Simulation summary

With HSE06@PBE, we obtain for GeSi₃(112̄0) [R3m, rhombohedral] (3.9 Å layer with hydrogen surface passivation) a theoretical VBM–CBM gap of 2.85 eV.